DFT results

## In$_{0.125}$Al$_{0.875}$As$_{0.625}$P$_{0.375}$/In$_{0.25}$Ga$_{0.75}$As$_{0.375}$P$_{0.625}$ (substrate: GaAs(001))
HSE06 + SOC results
E$_{c}$(second layer) - E$_{c}$(first layer): 0.053 eV
E$_{v}$(first layer) - E$_{v}$(second layer): -0.401 eV
theoretical E$_{g}$(first layer): 1.982 eV
theoretical E$_{g}$(second layer): 1.634 eV

## In$_{0.75}$Ga$_{0.25}$P/Al$_{0.625}$Ga$_{0.375}$As (substrate: In$_{0.125}$Ga$_{0.875}$As(001))
HSE06 + SOC results
E$_{c}$(second layer) - E$_{c}$(first layer): 0.416 eV
E$_{v}$(first layer) - E$_{v}$(second layer): -0.111 eV
theoretical E$_{g}$(first layer): 1.594 eV
theoretical E$_{g}$(second layer): 1.898 eV

## LaSc$_{0.5}$Lu$_{0.5}$O$_{3}$/LaScO$_{3}$ (substrate: LaSc$_{0.5}$Lu$_{0.5}$O$_{3}$(001))
a dielectric-dependent hybrid + SOC results
remark: this method failed a lab check: barrier for electrons
E$_{c}$(second layer) - E$_{c}$(first layer): -0.410 eV

## In$_{0.25}$Ga$_{0.75}$P/Al$_{0.0625}$Ga$_{0.9375}$As (substrate: GaAs(001))
HSE06 + SOC results
E$_{c}$(second layer) - E$_{c}$(first layer): -0.210 eV
E$_{v}$(first layer) - E$_{v}$(second layer): -0.335 eV
theoretical E$_{g}$(first layer): 1.919 eV
theoretical E$_{g}$(second layer): 1.373 eV

## AlAs/Al$_{0.375}$Ga$_{0.625}$As (substrate: Al$_{0.9375}$Ga$_{0.0625}$As(001))
HSE06 + SOC results
E$_{c}$(second layer) - E$_{c}$(first layer): 0.172 eV
E$_{v}$(first layer) - E$_{v}$(second layer): -0.378 eV
theoretical E$_{g}$(first layer): 1.992 eV
theoretical E$_{g}$(second layer): 1.786 eV

## Al$_{0.25}$Ga$_{0.75}$Sb/In$_{0.0625}$Al$_{0.9375}$Sb (substrate: InP$_{0.4375}$Sb$_{0.5625}$(001))
HSE06 + SOC results
E$_{c}$(second layer) - E$_{c}$(first layer): 0.441 eV
E$_{v}$(first layer) - E$_{v}$(second layer): 0.364 eV
theoretical E$_{g}$(first layer): 0.603 eV
theoretical E$_{g}$(second layer): 1.408 eV

## Al$_{0.125}$Ga$_{0.875}$P/Al$_{0.9375}$Ga$_{0.0625}$P (substrate: GaP(001))
HSE06 + SOC results
E$_{c}$(second layer) - E$_{c}$(first layer): -0.509 eV
E$_{v}$(first layer) - E$_{v}$(second layer): 0.482 eV
theoretical E$_{g}$(first layer): 2.230 eV
theoretical E$_{g}$(second layer): 2.203 eV

## CdSe/Hg$_{0.5}$Cd$_{0.5}$Se (substrate: Hg$_{0.0625}$Cd$_{0.9375}$Se(110))
HSE06 + SOC results
E$_{c}$(second layer) - E$_{c}$(first layer): -0.569 eV
E$_{v}$(first layer) - E$_{v}$(second layer): -0.299 eV
theoretical E$_{g}$(first layer): 1.385 eV
theoretical E$_{g}$(second layer): 0.517 eV

## GaAs$_{0.5}$Sb$_{0.5}$/In$_{0.25}$Al$_{0.75}$As$_{0.8125}$Sb$_{0.1875}$ (substrate: InP(001))
HSE06 + SOC results
E$_{c}$(second layer) - E$_{c}$(first layer): 0.349 eV
E$_{v}$(first layer) - E$_{v}$(second layer): 0.562 eV
theoretical E$_{g}$(first layer): 0.741 eV
theoretical E$_{g}$(second layer): 1.652 eV

## In$_{0.25}$Al$_{0.1875}$Ga$_{0.5625}$As/In$_{0.875}$Al$_{0.125}$P (substrate: In$_{0.875}$Al$_{0.125}$P(001))
HSE06 + SOC results
E$_{c}$(second layer) - E$_{c}$(first layer): 0.163 eV
E$_{v}$(first layer) - E$_{v}$(second layer): 0.462 eV
theoretical E$_{g}$(first layer): 1.042 eV
theoretical E$_{g}$(second layer): 1.667 eV

## KTaO$_{3}$/La$_{0.5}$Bi$_{0.5}$ScO$_{3}$ (substrate: PbSn$_{0.5}$Ti$_{0.5}$O$_{3}$(001))
a dielectric-dependent hybrid + SOC results
remark: this method failed a lab check: barrier for electrons
E$_{c}$(second layer) - E$_{c}$(first layer): 0.996 eV

## In0.875Al0.125P/In0.3125Al0.6875As on In0.375Ga0.625As(001)
HSE06 + SOC results
E$_{c}$(second layer) - E$_{c}$(first layer): 0.350 eV
E$_{v}$(first layer) - E$_{v}$(second layer): -0.172 eV
theoretical E$_{g}$(first layer): 1.673 eV
theoretical E$_{g}$(second layer): 1.851 eV

## In$_{0.375}$Ga$_{0.625}$P/In$_{0.5}$Al$_{0.5}$P (substrate: GaP$_{0.75}$Sb$_{0.25}$(001))
HSE06 + SOC results
E$_{c}$(second layer) - E$_{c}$(first layer): -0.080 eV
E$_{v}$(first layer) - E$_{v}$(second layer): 0.240 eV
theoretical E$_{g}$(first layer): 2.057 eV
theoretical E$_{g}$(second layer): 2.217 eV

## AlAs$_{0.4375}$P$_{0.5625}$/In$_{0.3125}$Al$_{0.25}$Ga$_{0.4375}$As (substrate: In$_{0.375}$Al$_{0.625}$P(110))
HSE06 + SOC results
E$_{c}$(second layer) - E$_{c}$(first layer): 0.140 eV
E$_{v}$(first layer) - E$_{v}$(second layer): -0.861 eV
theoretical E$_{g}$(first layer): 2.019 eV
theoretical E$_{g}$(second layer): 1.297 eV

## LaAl0.75Lu0.25O3/KTa0.75Nb0.25O3 on LaAl0.75Lu0.25O3(001)
a dielectric-dependent hybrid + SOC results
remark: this method failed a lab check: barrier for electrons
E$_{c}$(second layer) - E$_{c}$(first layer): -2.794 eV

## LaAl$_{0.25}$Sc$_{0.75}$O$_{3}$/La$_{0.5}$Y$_{0.5}$Al$_{0.25}$Lu$_{0.75}$O$_{3}$ (substrate: Ba$_{0.5}$Ca$_{0.5}$SnO$_{3}$(001))
a dielectric-dependent hybrid + SOC results
remark: this method failed a lab check: barrier for electrons
E$_{c}$(second layer) - E$_{c}$(first layer): 0.735 eV